{"formula": "Pt3TeS5", "sg": "Cm", "case": "sheet, 2 layers", "xc": "rVV10", "remark": "doubtful", "ionization energy [eV]": 4.9}
{"formula": "MgCdZn2Te4", "sg": "R3m", "case": "(11-20) surface, 11.0 Å thick film", "xc": "r²SCAN+D3(BJ)-ATM", "ionization energy [eV]": 5.6}
{"formula": "Cd3ZnS3Se", "sg": "Cm", "case": "(010) surface, 4.1 Å thick film", "xc": "DFT-PBEsol", "ionization energy [eV]": 6.1}
{"formula": "ramsdellite TiO2", "sg": "Pnma", "case": "(100) surface, 18.8 Å film", "xc": "WC", "ionization energy [eV]": 7.9, "measured": "TiO2 (phase not stated): ionisation energy 7.3 eV"}
{"formula": "CsRbAuCl", "sg": "R3m", "case": "(11-20) surface, 12.0 Å thick film", "xc": "DFT-HSE06", "ionization energy [eV]": 4.7}
{"formula": "Pb2Bi2S5", "sg": "P-3m1", "case": "two-dimensional crystal, 1 monolayer", "xc": "HSE12", "ionization energy [eV]": 6.6}
{"formula": "SrBeAsH", "sg": "P3m1", "case": "(11-20) surface, 7.9 Å thick film", "xc": "DFT-PBEsol", "ionization energy [eV]": 4.2}
{"formula": "HgZn4SeTe4", "sg": "R3m", "case": "(11-20) surface, 6.4 Å film", "xc": "HISS", "ionization energy [eV]": 6.0}
{"formula": "rubidium ozonide", "sg": "P21/c", "case": "(001) surface, 7.4 Å thick film", "xc": "DFT-PBEsol", "ionization energy [eV]": 4.1}
{"formula": "Rb2CoO3", "sg": "Cmce", "case": "(110) surface, 7.8 Å thick film", "xc": "DFT-r2SCAN", "remark": "not the ground state; doubtful: the cells may be in different spin or electronic states, so their differences needn't come from the stated change", "ionization energy [eV]": 3.5}
{"formula": "alpha-osmium tetraphosphide", "case": "(010) surface, 4.7 Å thick film", "xc": "DFT-HSE06", "ionization energy [eV]": 5.7}
{"formula": "K2NaSbO4", "sg": "I-4", "case": "(100) surface, 9.2 Å thick film", "xc": "HISS+SOC", "ionization energy [eV]": 7.9}